{"formula": "Sb₂SeTe₂", "case": "2D slab, uniaxially strained by +1% along a shortest lattice vector", "xc": "DFT (PBE)", "ionization potential (IP) [eV]": 5.1}
{"formula": "Cu₂MoS₄ (copper(I) tetrathiomolybdate)", "case": "2D slab", "xc": "HSEsol", "ionization potential (IP) [eV]": 6.5}
{"formula": "Sn2BiNbO6", "case": "sheet, +0.8% biaxial strain in its plane", "xc": "DFT (PBEsol)", "ionization potential (IP) [eV]": 5.5}
{"formula": "ordered AlSe₀.₅S₀.₅", "case": "2D slab, using the Ga₂SeS cell parameters", "xc": "DFT (PBE)", "remark": "doubtful", "ionization potential (IP) [eV]": 6.0}
{"formula": "ordered WSe₁.₅Te₀.₅", "case": "2D slab, in-plane ε_xx = ε_yy = +1%", "xc": "r²SCAN+rVV10", "remark": "doubtful", "ionization potential (IP) [eV]": 5.5}
{"formula": "SeTeW", "case": "2D slab", "xc": "r2SCAN meta-GGA", "remark": "doubtful", "ionization potential (IP) [eV]": 5.5}
{"formula": "SnGeS2", "case": "sheet, +1.5% uniaxial strain in its plane, at right angles to a shortest lattice vector", "xc": "r2SCAN meta-GGA", "ionization potential (IP) [eV]": 5.0}
{"formula": "MoSe₆W₂", "case": "2D slab", "xc": "SCAN", "ionization potential (IP) [eV]": 5.3}
{"formula": "PbI₂ (lead(II) iodide)", "case": "2D slab", "xc": "vdW-DF-cx", "ionization potential (IP) [eV]": 6.2}
{"formula": "ordered W₀.₅Mo₀.₅S₂", "case": "2D slab, +1.5% in-plane uniaxial strain perpendicular to the shortest lattice vector", "xc": "DFT (PBE)", "ionization potential (IP) [eV]": 5.8}
{"formula": "MgZnAsCl", "case": "sheet", "xc": "PBEsol+D3(BJ)", "remark": "doubtful", "ionization potential (IP) [eV]": 5.1}
{"formula": "GeSb₂Se₂Te₂", "case": "2D slab, uniaxial strain of +2.25% parallel to the shortest primitive vector, no Poisson relaxation", "xc": "LAK", "remark": "doubtful", "ionization potential (IP) [eV]": 5.8}
{"formula": "ordered SnS₁.₅Se₀.₅", "case": "2D slab", "xc": "DFT (PBE)", "remark": "doubtful", "ionization potential (IP) [eV]": 6.3}
{"formula": "ordered W₀.₅Mo₀.₅Te₂", "case": "2D slab, in-plane ε_xx = ε_yy = +2.4%", "xc": "DFT (PBE)", "ionization potential (IP) [eV]": 4.9}
{"formula": "HgPSe2S", "case": "sheet", "xc": "DFT (PBE)", "ionization potential (IP) [eV]": 5.8}
{"formula": "SnZnO2", "case": "sheet", "xc": "HSE06@PBE", "remark": "doubtful", "ionization potential (IP) [eV]": 7.1}
{"formula": "CaH₄O₄Zn", "case": "2D slab", "xc": "HSE03", "ionization potential (IP) [eV]": 5.5}
{"formula": "MoS₆W₂", "case": "2D slab, uniaxially strained by +1.2% along a shortest lattice vector", "xc": "PBE+rVV10L", "ionization potential (IP) [eV]": 5.8}
{"formula": "BrINbO", "case": "2D slab, in-plane ε_xx = ε_yy = -0.75%", "xc": "PBE0@PBE", "ionization potential (IP) [eV]": 6.2}
{"formula": "BiCdClS₂", "case": "2D slab", "xc": "DFT (PBEsol)", "ionization potential (IP) [eV]": 5.9}
{"formula": "AsSSbTe₂", "case": "2D slab, in-plane ε_xx = ε_yy = +3.2%", "xc": "RPBE", "remark": "doubtful", "ionization potential (IP) [eV]": 5.7}
{"formula": "Ge₄SSeTe₂", "case": "2D slab, in-plane ε_xx = ε_yy = +3.2%", "xc": "vdW-DF-cx", "ionization potential (IP) [eV]": 4.7}
{"formula": "SSeSn", "case": "2D slab", "xc": "PBE+D3(BJ)", "remark": "doubtful", "ionization potential (IP) [eV]": 6.0}
{"formula": "Sb₂Se₃ (antimony triselenide)", "case": "2D slab, using the Sb₂S₃ cell parameters", "xc": "PBE0@PBE", "ionization potential (IP) [eV]": 5.5}
{"formula": "PtSe₈Sn₂Zr", "case": "2D slab, in-plane ε_xx = ε_yy = +0.75%", "xc": "PBE0@PBE", "ionization potential (IP) [eV]": 6.6}
{"formula": "BrMoTe₄", "case": "2D slab, -1% in-plane uniaxial strain perpendicular to the shortest lattice vector", "xc": "r2SCAN meta-GGA", "ionization potential (IP) [eV]": 5.3}
{"formula": "AuAlSe2", "case": "sheet, +3% biaxial strain in its plane", "xc": "rSCAN", "remark": "doubtful", "ionization potential (IP) [eV]": 5.7}